Computed values

Compound  Symmetry  System  Theory  Remark  Result  experiment
HfTi2CN  Imm2  -  PET-OMat-S (machine-learned potential)  -  cell volume per atom 12.9 Å³/atom  -
trigonal SZn  P3m1  -1% (10-10) biaxial strain  DFT (PBEsol)  -  strain-induced change in total energy 1.681 meV per atom; average in-plane stress (tensile positive) -1.406 GPa  -
cyclohexasulfur (S)  -  pressurized to 0.5 GPa  GLLB-SC  -  calculated Eg 3.62 eV  S (native sulfur, Fddd) at ambient pressure: band gap 2.6 eV (approximate)
cubic AuGaMgY  F-43m  -  r2SCAN+D3(BJ)  -  ΔEf -0.69 eV atom⁻¹  -
La2NiPd  P4/mmm  -  PET-OMat-S (machine-learned potential)  -  softest optical mode frequency at q = 0 (negative if unstable) 35.73 cm^-1  -
AlSb  F-43m  at 2 GPa  PET-OMAD-S (machine-learned potential)  -  average lattice thermal conductivity at 300 K 43.46 W/m·K; direction-averaged lattice contribution to the thermal conductivity at 300 K with every element isotopically pure 44.41 W/m·K  AlSb (F-43m): thermal conductivity 60 W/(m K) (298 K, undoped)
trigonal AlAsGa3Sb3  P3m1  uniaxial strain ε = -3% along [11-20]  HSE12s  -  cell volume per atom 27.0 Å³/atom  -
tetragonal CdS2Zn  P-4m2  -  PET-MAD-S 1.6 (machine-learned potential)  -  average lattice thermal conductivity at 300 K 13.71 W/m·K; κL perpendicular to c at 300 K 14.34 W/m·K; κL,c(300 K) 12.43 W/m·K; direction-averaged lattice contribution to the thermal conductivity at 300 K with every element isotopically pure 14.64 W/m·K  -
tetragonal Mo4Ta  I4/m  (001)-plane biaxial strain: +3.6%, cell clamped out of plane  r2SCAN meta-GGA  -  calculated Eg 0.00 eV  -
KTlSeS  Ima2  -  r2SCAN meta-GGA  -  calculated Eg 1.61 eV  -
orthorhombic Ca2O4Pt  Pbam  -  r2SCAN meta-GGA  without LO-TO splitting  highest phonon wavenumber at q = 0 (without LO–TO splitting) 604 cm^-1  -
tetragonal CuPd5Ti2  I4/mmm  (001)-plane biaxial strain: -3.6%, cell clamped out of plane  r2SCAN meta-GGA  doubtful: two programs disagree under PBEsol  average DOS within approximately ±0.2 eV of the Fermi level 0.662 states/eV per atom; largest atomic spin magnetic moment 0.505 μB  -